Calculated properties

- (110)-oriented Pb₂SSe surface (space group No. 129), film thickness 12.3 Å: r2SCAN+SOC CBM depth below vacuum 3.50 eV
- (110)-oriented Ga₂NP surface (space group No. 26), film thickness 6.1 Å: DFT-LDA CBM depth below vacuum 4.02 eV
- CaBi₂S₄, neutral vacancy on the sulfur sublattice (6-fold site) in a sheet, calculated in a cell of 28 atoms: HSE06 hybrid DFT (remark: doubtful) CBM depth below vacuum 5.09 eV
- LiVSe2 (space group R3m), (11-20) surface, 6.7 Å film: HSE06 hybrid DFT CBM depth below vacuum 4.49 eV
- (110)-oriented Ni₂Ge₃O₈ surface (space group No. 12), film thickness 4.9 Å: r2SCAN meta-GGA CBM depth below vacuum 4.84 eV
- (010)-oriented Tl₅BiTe₄ surface (space group No. 12), film thickness 9.0 Å: DFT-LDA CBM depth below vacuum 3.93 eV
- (110)-oriented CsAlSe₂ surface (space group No. 40), film thickness 8.3 Å: DFT (PBEsol) CBM depth below vacuum 2.76 eV
- (010)-oriented FrLi₂As surface (space group No. 59), film thickness 14.1 Å: BLYP CBM depth below vacuum 1.90 eV
- (112̄0)-oriented Na₂LiCoH₆ surface (space group No. 164), film thickness 7.5 Å: r2SCAN+rVV10 CBM depth below vacuum 2.79 eV
- Ga5As3Sb2 (space group I-4m2), (100) surface, 4.1 Å film: MS-PBEl CBM depth below vacuum 3.81 eV
- (001)-oriented Al₂MoO₆ surface (space group No. 136), film thickness 12.9 Å: r2SCAN meta-GGA CBM depth below vacuum 3.94 eV
- CdZnS2 (space group Pmc21), (110) surface, 3.4 Å film: HISS CBM depth below vacuum 2.99 eV
- HfSeHBr, neutral vacancy on the selenium sublattice in a sheet, calculated in a cell of 36 atoms: DFT (PBEsol) (remark: doubtful) CBM depth below vacuum 4.16 eV
- Ag2ClBr (space group I-42d), (110) surface, 4.2 Å film: TASK CBM depth below vacuum 2.72 eV
- InGaSeTe, sheet: HISS (remark: doubtful) CBM depth below vacuum 4.16 eV
- SnB2O3F2 (space group P31m), sheet, 1 layer: mBEEF (remark: doubtful) CBM depth below vacuum 6.43 eV